DFT results

At the the Bethe-Salpeter equation (on r²SCAN's bands) level, Rb7Na3Er4(IO3)F21 [R3m] (gap: G0W0) shows a binding energy of the lowest singlet exciton by the Bethe-Salpeter equation of 2.225 eV, a height of the first bright exciton above the lowest singlet of 0.000 meV, a separation of the lowest singlet from the first that isn't dark of 0.000 meV and a height of the lowest singlet exciton above the lowest triplet of 1082.8 meV.